Simulation summary

| formula | space group | theory | result |
|---|---|---|---|
| orthorhombic Cu7Ag | Fmmm, #69 | r2SCAN+SOC | DOS near E_F (about ±0.4 eV) 0.287 states/eV per atom |
| trigonal Pd2PtCo3 | P3m1, #156 | r2SCAN+rVV10 | DOS near E_F (about ±0.4 eV) 0.910 states/eV per atom; spin polarization ratio near the Fermi energy -65.53 %; largest atomic spin magnetic moment 2.147 Bohr magnetons |